TiMoReS6, neutral Mo-on-S antisite (next to 2 Mo and 1 Ti) in a sheet, 27-atom cell by PBEsol (remark: doubtful) -> work function Φ 4.92 eV
NbW6Al intermetallic in C2/m by r2SCAN -> V/N 16.0 Å³ per atom
Ta4VMo intermetallic in P4/mmm by PET-MAD-S 1.6 (machine-learned potential) -> formation energy per atom -0.10 eV per atom
Ca2Pd2Ga intermetallic in C2/c, (100) facet, 19.1 Å thick film by r2SCAN -> surface formation energy 0.97 J/m2